Compound	System	Method	Remark	Result
a free-standing (100) film of 6 cation layers cut from non-polar orthorhombic (Pbcn) Hf0.5Zr0.5O2	indexed on a 4.9 × 5.7 × 5.2 Å cell, Hf and Zr in alternate planes, with 1 × (O replaced by NH) on each face per 30 Å² cell	one-shot HSE06 on r2SCAN+rVV10 orbitals and geometries	not checked against measurements; it may have no barrier to the lower form; sensitive to the arrangement of H; only metastable; the k-mesh can miss a band edge	bulk-referenced electron affinity (average of the two surfaces) 1.15 eV
m-ZrO2 (-111) slab in vacuum (P21/c, 6 cation layers)	bare, doped with 2 N for O and 1 O vacancy per 44 Å² cell, dopants in the second cation layer	r2SCAN+rVV10	not checked against measurements; includes a move of the O vacancy to the surface; the k-mesh can miss a band edge	depth of the conduction band minimum below the vacuum level of the face near the dopants 2.51 eV; E_EA at the face opposite the dopant side 2.97 eV; computed band gap (counting any surface states) 3.81 eV
unsupported (0001) film of hexagonal (P-3m1) La2O3, 4 cation layers thick	2×2, each face 1 × (O → 2 F) per 53 Å² cell, cell for indices 3.9 × 3.9 × 6.1 Å	one-shot HSE06 on r2SCAN+rVV10 orbitals and geometries	not checked against measurements; it may have no barrier to the lower form; only metastable; the k-mesh can miss a band edge	bulk-based electron affinity of the surface with the higher vacuum level 0.97 eV; electron affinity from the bulk CBM at the surface with the lower vacuum level 0.90 eV